DFT results

The band of the rock of CH3 bonded to N (the highest in wavenumber of 3 such; 3 modes per cell) at the reacting site after the step Zr-O-H* + Hf(NMe2)4 → Zr-O-Hf(NMe2)3* + HNMe2 (earlier: ZrCl4 binds at O-H and loses Cl as HCl, then H2O replaces the grafted group's Cl with OH, releasing HCl (three times)) on low-cristobalite SiO2(101) (single-silanol coverage: 4.9 nm⁻²) (cell area 1.6 nm²) was studied in r2SCAN+rVV10 (remark: not checked against measurements; the product may have lower forms), where its IR intensity per cell from the dynamic dipole normal to the surface equals 35 km/mol.